{"formula": "MgRuSi4", "sg": "Fmmm", "case": "neutral Si interstitial, 24-atom cell, from the pure elements", "xc": "GGA-PBEsol", "remark": "doubtful: the cell, or its vacuum, may be too small for this result", "defect formation energy [eV]": 1.9}
{"formula": "ordered Nb₃Al₀.₅Ga₀.₅", "sg": "Pm-3", "xc": "r²SCAN", "density of states within about 0.4 eV of the Fermi level [states/eV per atom]": 1.190, "energy of mixing from Nb3Al and Nb3Ga in the Pm-3n structure [meV/atom]": -4.077}
{"formula": "SrMg4La5", "sg": "P4/mmm", "case": "neutral Mg-on-La antisite (13-fold site), 40-atom cell", "xc": "r²SCAN+SOC", "density of states within about 0.4 eV of the Fermi level [states/eV per atom]": 1.096}
{"formula": "Ag₂CaF₈Ir", "sg": "P2/m", "case": "neutral hydrogen in an interstitial position, 36-atom cell", "xc": "HSE12s", "net spin moment of the cell [μB]": 4, "largest spin moment on one atom [μB]": 0.652}